First-principles data

[r²SCAN molecular dynamics] F/Cu(111) at a coverage of 9.1 atoms/nm², recoil ejection of CuF from the surface, kick along the outward normal to the group CuF as a whole with ligands that it shared with its neighbours, which has 9 Cu-Cu, 1 Cu-F and 2 F-Cu bonds to the surface and whose Cu lies 1.33 Å below the highest atom, 0.66 nm² cell at 0 K, one trajectory after a recoil of 6.213 eV (remark: may be off, as the trajectory didn't conserve energy well): force pulling the CuF fragment back toward the surface at 138.24 fs = 0.84 eV/Å, force pulling the CuF fragment back toward the surface at 172.67 fs = 0.43 eV/Å